First-principles data

crystal & symmetry & case & method & remark & result & lab value \\
\hline
ZrTiO4 & Cmmm & +2.25% uniaxial strain along [010] & PBEsol & doubtful & conduction-band effective mass 0.95 m_e & - \\
trigonal Te & - & - & PBEsol+D3 & - & lowest zone-center optical phonon frequency (negative if imaginary) 78.33 1/cm & - \\
AgAsO2 & P4mm & on the lattice of AgSbO2 & LDA & - & mean carrier speed at the Fermi energy 2.301 10⁵ m/s & - \\
MgZnSe2 & R3m & +1% uniaxial strain along [11-20] & PBEsol & - & strain energy per atom 0.428 meV per atom; longitudinal stress in uniaxial tension (+) or compression (−) 0.564 GPa & - \\
Ir$_{4}$Eu$_{2}$BaGe$_{16}$ & I4/mmm, tetragonal & - & PBE+U & - & formation enthalpy -0.4 eV/atom & - \\
Pb3S2Se & P-3m1 & - & MACE-MPA-0 (machine-learned potential) & - & mean atomic volume 28 Å^3/atom & - \\
GaMn$_{3}$ & Fm-3m, cubic & in the Mn$_{3}$Si lattice & PBE & - & magnetic moment per atom 0.7 μ_B/atom & unstrained GaMn3 (D0_22, I4/mmm): saturation moment per atom 0.1 μB \\
HfZr2N3 & I4/mmm & +1.6% uniaxial strain along [001] & PBEsol & - & cell length a 3.198 Å; unit cell dimension c 13.82 Å; ρ$_{calc}$ 9.468 g cm⁻³; mean NN distance 2.249 Å; distance from hafnium to the closest atom in its first coordination shell 2.235 Å; longest Hf bond length in the first coordination shell 2.261 Å & - \\